Simulation summary

According to r²SCAN+rVV10//rev-vdW-DF2, scission of surface-bound Al(CH<sub>3</sub>)ClI into surface-bound AlClI and CH<sub>3</sub> on the Al termination of θ-CuAl<sub>2</sub>(001) (remark: this method puts whole depositions too far uphill) has a reaction energy (each species adsorbed separately) of 0.22 eV.